rigid-ion Morse (force field) run on BCT-zinc oxide (remark: doubtful: it includes the strain energy of another functional's geometry) finished: energy relative to the zinc blende structure = 11.67 meV/atom
GFN1-xTB (tight binding) run on NiAs-type aluminum arsenide (remark: doubtful: it relaxed to a cell whose proportions differ from the given one's by over 8%) finished: energy relative to the zinc blende structure = -42.08 meV/atom